Formula & Case & Functional & Remark & Enthalpy at 298 K relative to the separated reactants [kJ/mol] \\
\hline
the reactant complex of the gas-phase insertion IrCl(CO)3 + SiH2 → Ir(SiH2Cl)(CO)3 & singlet & ωB97M-V//ωB97X-D3(BJ) & not checked against measurements & -156.8 \\